{"formula": "monoclinic Cd₂Zn₂TeSe₃", "sg": "C2", "case": "Cu substitutional on Cd", "xc": "the study of a defect (r²SCAN+rVV10, along one configuration coordinate)", "full width at half maximum of the defect emission at 300 K [eV]": 0.23, "defect Huang-Rhys factor S": 9.3}
{"formula": "monoclinic Ag₂Ga₂SeS₃", "sg": "C2", "case": "Cr substitutional on Ga", "xc": "the study of a defect (r²SCAN, along one configuration coordinate)", "full width at half maximum of the defect emission at 300 K [eV]": 0.32, "defect Huang-Rhys factor S": 10.6}
{"formula": "4H-stannic sulfide", "sg": "P6₃mc", "case": "Y substitutional on Sn", "xc": "the study of a defect (r²SCAN+rVV10, along one configuration coordinate)", "full width at half maximum of the defect emission at 300 K [eV]": 0.41, "defect Huang-Rhys factor S": 18.0}
{"formula": "Mg3V2O8", "sg": "Cmce", "case": "Ru on V's site", "xc": "the study of a defect (r²SCAN, along one configuration coordinate)", "full width at half maximum of the defect emission at 300 K [eV]": 0.66, "defect Huang-Rhys factor S": 10.9}
{"formula": "tetragonal strontium titanium oxide Sr₄Ti₃O₁₀", "sg": "I4/mmm", "case": "vanadium substitutional on Ti", "xc": "the study of a defect (r²SCAN, along one configuration coordinate)", "full width at half maximum of the defect emission at 300 K [eV]": 0.66, "defect Huang-Rhys factor S": 10.3}
{"formula": "cubic ordered Ga₀.₂₅Al₀.₇₅P", "sg": "P-43m", "case": "Li substitutional on Ga", "xc": "the study of a defect (r²SCAN, along one configuration coordinate)", "full width at half maximum of the defect emission at 300 K [eV]": 0.33, "defect Huang-Rhys factor S": 7.9}
{"formula": "GaAl7N8", "sg": "Cm", "case": "Zn on Al's site", "xc": "the study of a defect (r²SCAN, along one configuration coordinate)", "full width at half maximum of the defect emission at 300 K [eV]": 0.47, "defect Huang-Rhys factor S": 6.4}
{"formula": "dmitryivanovite (calcium monoaluminate)", "case": "Be substitutional on Al", "xc": "the study of a defect (r²SCAN, along one configuration coordinate)", "full width at half maximum of the defect emission at 300 K [eV]": 0.82, "defect Huang-Rhys factor S": 20.3}
{"formula": "monoclinic Cu₂ZnSiSe₂S₂", "sg": "C2", "case": "Ta substitutional on Cu", "xc": "the study of a defect (r²SCAN, along one configuration coordinate)", "full width at half maximum of the defect emission at 300 K [eV]": 0.33, "defect Huang-Rhys factor S": 17.7}
{"formula": "t-lanthanum orthovanadate", "case": "Zr substitutional on vanadium", "xc": "the study of a defect (r²SCAN, along one configuration coordinate)", "full width at half maximum of the defect emission at 300 K [eV]": 0.61, "defect Huang-Rhys factor S": 19.6}
{"formula": "monoclinic ZrO2", "sg": "P21/c", "case": "V on Zr's site", "xc": "the study of a defect (r²SCAN, along one configuration coordinate)", "full width at half maximum of the defect emission at 300 K [eV]": 0.61, "defect Huang-Rhys factor S": 12.6}
{"formula": "tetragonal cadmium diphosphide", "case": "Ag substitutional on Cd", "xc": "the study of a defect (r²SCAN, along one configuration coordinate)", "full width at half maximum of the defect emission at 300 K [eV]": 0.18, "defect Huang-Rhys factor S": 3.4}